Computed values

[PBE] Ca3TlN (Pm-3m): density = 4.64 g/cm³, energy above competing phases = 23 meV/atom, cohesive energy = 3.23 eV/atom, states at Fermi level = 0.64 per eV per atom